Calculated properties

| Formula | Space group | System | Method | Remark | G_bal/G_bal,clean along the same crystal direction |
|---|---|---|---|---|---|
| tetragonal TaP | I41md, tetragonal | unsupported (001) film with a thickness of 0.57 nm, made, 4 atomic planes, different top and bottom terminations (top: Ta), ordered array of 9 Cl adatoms per nm² on the upper surface, at 300 K, current flow in the better-conducting in-plane ⟨100⟩ direction | RPBE on rescaled r2SCAN geometries | not checked against measurements; for the clean film: functionals differ widely on its moments | 1.11 |